Computed values

compound	case	functional	remark	initial-state part of the Si 2p3/2 shift (relative to Si bonded to N and 3 C in gaseous SiMe3(NMe2), after adding the adsorbate-free surface's work function) [eV]
clean Rh(111) surface	Si atom (bonded to N and 3 C) of intact adsorbed SiMe3(NMe2), at a coverage of 1.01/nm²	r²SCAN ΔSCF on r²SCAN+rVV10 geometries	not checked against measurements	2.08